First-principles data

HSE06 with a spin-orbit shift gives a vertical ZrSeS/Bi2Te3 heterostructure of monolayers a computed E_g(bottom layer) of 0.439 eV and a computed E_g(top layer) of 1.376 eV.